Calculated properties

| formula | space group | theory | spectral reflectance R(λ) at 450 nm [%] | spectral reflectance R(λ) at 550 nm [%] | spectral reflectance R(λ) at 633 nm [%] | spectral reflectance R(λ) at 650 nm [%] |
|---|---|---|---|---|---|---|
| tetragonal CaTiIr | P4/nmm | r2SCAN | 36 | 32 | 50 | 51 |
| SrAu4Al | Cmcm | r2SCAN | 71 | 76 | 76 | 76 |
| monoclinic Pd₃Se₂ | C2/c | r2SCAN | 54 | 53 | 59 | 59 |
| tetragonal LaPdPtSi₂ | P4/nmm | r2SCAN | 39 | 44 | 48 | 49 |
| BiAuSe | P3m1 | r2SCAN+rVV10 | 75 | 77 | 74 | 75 |
| hexagonal Hf₆Ga₂B | P6̄2m | r2SCAN | 49 | 58 | 57 | 56 |
| Ba2Sr6PdAu | Fm-3m | r2SCAN | 42 | 64 | 58 | 59 |
| cubic Pd₄SnSb₁₂ | Im3̄ | r2SCAN+rVV10 | 62 | 61 | 60 | 60 |
| tetragonal MgNi₂RhB | P4/mmm | r2SCAN | 53 | 60 | 66 | 68 |
| cubic ScNiZn₂ | F4̄3m | r2SCAN | 39 | 52 | 64 | 64 |
| SrLaNi4 | F-43m | r2SCAN | 54 | 51 | 55 | 55 |
| Ca3Pt2 | P-3m1 | r2SCAN | 37 | 40 | 40 | 45 |
| CaRh12B6 | R-3m | r2SCAN | 56 | 57 | 60 | 61 |
| orthorhombic BaPtGe₂ | Cmcm | r2SCAN | 40 | 41 | 42 | 42 |
| orthorhombic ScZr₂Ru | Imm2 | r2SCAN | 51 | 55 | 56 | 56 |
| Sr3InN | Pm-3m | r2SCAN+rVV10 | 25 | 24 | 26 | 26 |